Calculated properties

formula & system & theory & remark & (+1/0) level's depth below the conduction band minimum [eV] & (0/-1) level's depth below the conduction band minimum [eV] & (+1/0) level relative to the valence band maximum [eV] & (0/-1) level relative to the valence band maximum [eV] \\
\hline
one N atom replacing one O atom in amorphous In-Zn oxide (In:Zn atomic ratio 1:3) & O site originally coordinated by three Zn (1.93, 1.96, 2.19 Å) and one In (2.17 Å) & DD-PBE0 & a learned potential made the glass; not checked against measurements, and a related check on crystals missed; a single hole may be bound too weakly; one site in one model & 0.63 & 0.86 & 2.15 & 1.92 \\